Computed values

compound & symmetry & system & theory & remark & result \\
\hline
HCOOH adsorbed on bare rutile TiO2(110) & - & coverage 0.87 per nm², reacted: split into CHO2 (on Ti) and H (on O), 1 O-H bond opened & RPBE-D3//r²SCAN+rVV10 & depends on the slab's thickness; other products may be lower & E_ads for reactive adsorption from the gas phase (negative if exothermic) -1.55 eV \\
near-interfacial V_O defect containing 2 added H atoms, a-HfO₂ on a-SiO₂ & - & 0.3 Å into the amorphous HfO2 from interface 1 & r²SCAN & one site in one model; this method missed its lab check & O–H bond length in charge state +2 0.979 angstrom; harmonic O–H stretching wavenumber in charge state +2 3493 1/cm; anharmonic O–H stretching frequency, charge state +2 3255 1/cm; harmonic O-D stretching-mode wavenumber in the +2 charge state 2543 1/cm; anharmonic O-D stretch wavenumber at charge state +2 2418 1/cm \\
gas-phase electron-impact dissociative ionization e + Sb(OH)₂ → Sb(OH)⁺ + OH + 2e & - & - & PBE0-D3(BJ)//ωB97X-D3(BJ) & not checked against measurements & reaction threshold energy from thermochemistry at 0 K 11.33 eV \\
a Ga vacancy near the interface of Al2O3 on GaN(0001) & - & 0.8 Å into the GaN from interface 1, the Ga face, (0001), of GaN against Al2O3, at a site bonded to 3 N + 1 O & HISS & one site in one model; includes a wider rearrangement of the stack; not converged with the cell's size; the same calculation in HSE06 missed its lab check & effective Hubbard correlation energy U of the defect at charge -2 0.57 eV \\
layer-ordered wurtzite GaN with Sc on 41.7% of cation sites, all in every second (0001) cation layer & - & stress-free, Ga28Sc20N48 cell, lowest unconstrained path found for polarization reversal in 48 formula units & r²SCAN+rVV10 & - & volume per cation site (TS) 25.56 Å³; c/a at the transition state 1.594; calculated band gap (at the transition state) 2.37 eV \\
beta-Si₃N₄ & P6₃/m, No. 176 & point defect C(N), charge +1, on the N site with 3 Si at 1.73 Å, atom: N with 1 C at 1.73 Å and 3 Si at 1.89 Å, 1.7 Å from the defect & r²SCAN & - & net Bader charge on N in the ground state -1.87 e; change in N Bader charge relative to the perfect crystal 0.44 e \\
Ru₂Al₃ & I4/mmm, No. 139 & Ru randomly substituted for Al, 12.0 per 100 lattice sites, or 20% of the Al sites & PBEsol & a cell changed shape, which a film might not allow & root-mean-square displacement of atoms from their ideal lattice positions 0.14 angstrom; largest principal strain against the perfect crystal at equal volume (in any cell, uncertain by up to 2 points) 3.7 % \\
W (110), bare & - & reaction Hf(NEtMe)4 → C12H31HfN4* + H* (by C-H scission; Hf(NEtMe)4 = tetrakis(ethylmethylamido)hafnium), 1.13 nm² cell, gas at 10 Pa & transition-state theory on optB88-vdW//r²SCAN+rVV10 & r2SCAN+rVV10 missed its lab check on sticking probabilities; crowded by its periodic images & Arrhenius activation energy at 250 °C, relative to the adsorbed state 0.36 eV; log10[k(250 °C)/s⁻¹] for the adsorbed precursor state reacting 9.4; log10(k_rev/s⁻¹) at 250 °C 2.0; log10 of the reaction probability per surface collision at 250 °C 0.0 \\
α-quartz SiO₂ & - & nearest-neighbor As(Si)–F(O) pair, charge +1, spin 1/2, about C1 symmetry, nucleus: O with 1 Si at 1.66 Å and 1 As at 1.69 Å, 1.69 Å from the atom with the most spin & HSE06 & this charge is never the stable one & isotropic hyperfine parameter a for ¹⁷O -45.4 MHz; anisotropic ¹⁷O hyperfine coupling constant b (A∥ = a + 2b) -26.1 MHz; eQV_zz/h at the ¹⁷O nucleus -8.23 MHz; asymmetry of the EFG tensor 0.28; site spin magnetisation (Voronoi-cell integration) 0.138 electrons; net s-electron spin within the atom's projector augmented-wave sphere 0.006 electrons \\
AlN & - & point defect Cᵢ, charge +3, spin 1/2, about C3v symmetry, nucleus: C with 3 N at 1.46 to 1.47 Å and 3 Al at 2.24 to 2.25 Å, part of the defect and with the most spin & DD-PBE0 on HSE06 geometries & this charge is never the stable one; a lower, rearranged state exists & A_iso(¹³C) 275 MHz; axial component b of the carbon-13 hyperfine tensor (A∥ = a + 2b) 57.4 MHz; site spin magnetisation (Voronoi-cell integration) 0.514 electrons \\
Ru (0001), bare & - & reaction Hf(NO3)4 → HfN4O12* (with its ring open) at a full inhibitor layer of acetylacetone (enol) (bound by Hacac → C5H7O2* + ½ H2; 2.5 per nm²), 1.57 nm² cell, gas at 10 Pa & transition-state theory on r²SCAN+rVV10 & not checked against measurements; from a constrained structure, not a true saddle; the adsorbed precursor is ionized, so this holds only at about one per cell; the inhibitors move aside, over an unknown barrier; the rate leaves out the wait in a deeper state, so may be far too fast; the top may be a constrained point on the way into the layer; with estimated vibrations & Arrhenius activation energy at 250 °C, relative to the adsorbed state 0.70 eV; log10 of the attempt frequency for reaction from the adsorbed state in s⁻¹ at 250 °C 12.1; log10[k(250 °C)/s⁻¹] for the adsorbed precursor state reacting 5.3 \\
Si(100)-(2×1), with one NH2 and one H on each dimer, and every NH2 on the same side of the row & - & O atom (bonded to 2 Si of the surface) of reacted H2O2 (split into H2O (with no bond to the surface) and O (on Si)), coverage 0.85 per nm² & PBEsol ΔSCF on r²SCAN+rVV10 geometries & not checked against measurements; other products may be lower & O 1s core-level shift with respect to O bound to H and another O in gaseous H₂O₂ -5.42 eV \\
reaction Al(CH3CH(CH2)CH3)2(Cp)* → Al(CH3CH(CH2)CH3)2* + (Cp)* on Al-terminated RuAl(100) & - & - & harmonic transition-state theory on RPBE//rev-vdW-DF2 & no saddle, and the path may rise further & log₁₀(k_−1/s⁻¹), reverse step, per site with θ = 1 for each reacting adsorbate, T = 300 °C 8.3; log10 of the reactive sticking probability at 300 °C -9.3 \\
monoclinic HfO₂ & P2₁/c, No. 14 & nearest-neighbor C(O)–N(O) pair, charge +2, spin 1/2, on the O site with 3 Hf at a mean 2.08 Å and the O site with 3 Hf at a mean 2.08 Å, about C1 symmetry, nucleus: N with 1 C at 1.24 Å and 3 Hf at 2.25 to 2.63 Å, part of the defect, 1.24 Å from the atom with the most spin & HSE06 & - & isotropic part of the nitrogen-14 hyperfine tensor 0.54 MHz; dipolar hyperfine coupling T of ¹⁴N (A∥ = A_iso + 2T) 10.9 MHz; ¹⁴N nuclear quadrupole coupling constant 2.17 MHz; asymmetry of the EFG tensor 0.68; site spin magnetisation (Voronoi-cell integration) 0.217 electrons; net s-electron spin within the atom's projector augmented-wave sphere 0.002 electrons \\
pseudomorphic rhodium on silver (110) & - & 1 monolayer & r²SCAN+rVV10 & - & work function 4.60 eV; nearest-neighbor distance from the first layer to substrate Ag 2.69 angstrom; QTAIM (Bader) charge per atom of the first layer -0.08 e; unsigned Hirshfeld spin moment per atom in the outermost layer 1.12 Bohr magnetons; surface d-band center vs. E_F, top layer -1.27 eV \\
an isolated pair of neutral Co atoms & - & lowest electronic state found, head-on collision, by centre-of-mass energy & scalar-relativistic PBE0 & not checked against measurements & distance of closest approach r_0 at E = 1000 eV 0.520 angstrom; distance of closest approach r_0 at E = 3000 eV 0.3693 angstrom \\
one added water molecule (whole or as two hydroxyls) in amorphous In-Zn oxide (In:Zn = 1:1) & - & at a site beside a void where it rests at charge 0 as two hydroxyls, with O bonded to Zn at 1.99 Å, Zn at 2.10 Å, In at 2.30 Å, and O bonded to In at 2.15 Å, In at 2.23 Å & HSE06 & a learned potential made the glass; not checked against measurements, and a related check on crystals missed; one site in one model & dissociation energy ΔE_diss (intact molecule → two hydroxyls) -0.46 eV \\
Ge–O bond cleavage in GeH₃-OH by F⁻ in aqueous solution & - & 3 further explicit waters, etchant at 1 mol/L, associative path & ωB97M-V/C-PCM//B3LYP-D4 & this method missed its lab check; the change with temperature is unreliable; rough, as its top isn't a saddle & log10 of the per-bond transition state theory rate in s⁻¹ at 80 °C in 1 M etchant -1.4 \\
amorphous oxide with a metal composition of In:Ga:Zn = 3:1:2 & - & O atom (of a hydroxyl; neighbours Zn at 2.00 Å (which has 4 O), In at 2.10 Å (5 O), Zn at 2.47 Å (4 O); H at 0.978 Å; 0.98 Å from the defect) at interstitial H (charge -1; as a hydroxyl; nearest metals In at 2.4 Å, In at 2.5 Å, Ga at 2.6 Å, Zn at 2.7 Å and Zn at 2.8 Å) & LAK ΔSCF on r²SCAN geometries & a learned potential made the glass; metals trap two of the electrons, and in HSE06 such forms are almost never as stable as charge +1; without the cell's charged background, about 0.2 eV higher per unit of positive charge & O 1s core-level shift (CLS) from the mean O binding energy in the pristine film 0.88 eV \\
amorphous In₂O₃ & - & In atom (bonded to 6 O; 2.94 Å from the defect) at interstitial H (charge +1; as a hydroxyl; nearest metals In at 2.9 Å, In at 2.9 Å, In at 2.9 Å, In at 3.1 Å and In at 3.1 Å) & r²SCAN & not checked against measurements; a learned potential made the glass; without the cell's charged background, about 0.2 eV higher per unit of positive charge; with the core hole its sign may differ & initial-state In 1s core-level shift (CLS) from the mean In binding energy in the defect-free film 0.09 eV; initial-state In 1s core-level shift (CLS) from the same atom's binding energy in the pristine structure 0.17 eV \\
4H-SiC & P63mc & interstitial Mg, 4H polytype, charge +2, no free-carrier scattering, 1e20 defects/cm³, averaged over directions & HSE06 (partly with r²SCAN force constants) + T-matrix and Boltzmann transport & the same calculation in r2SCAN missed its lab check on dopants that give free carriers; the defect's scattering is probably a little low; from a small supercell, whose images affect the defect strongly & κ_lat at 300 K with boundary scattering (L = 20 nm) 24.3 W/(m K); κ_lat at 300 K with boundary scattering (L = 100 nm) 55.9 W/(m K); κ_lat at 300 K with boundary scattering (L = 1000 nm) 133 W/(m K) \\
p(2×2) asymmetric-dimer structure of clean Si₀.₅Ge₀.₅(100) & - & GeH4 adsorbed, 1.22 nm² cell & r²SCAN+rVV10 & one random arrangement of the alloy & d_min(H_molecule–Si_surface) 1.77 angstrom; maximum Ge-H bond elongation upon adsorption 7 % \\
an O vacancy in amorphous InGaZnO4 of low density (4.75 g/cm³) & - & 168-atom sample no. 5, Fermi level at the conduction band minimum, against ½O2 & HSE06 (relaxed in HSE06) & a learned potential made the glass; not checked against measurements; corrected for the glass's own relaxation & ΔE_f(min) + ΔE_m(long-range) for charge state +2 4.54 eV \\
Ni(111)-mediated dissociation AlH(N(CH₃)₃)_ad → Al(N(CH₃)₃)_ad + H_ad & - & - & rev-vdW-DF2 & this method puts whole depositions too far uphill & reaction energy with each species adsorbed separately -0.28 eV \\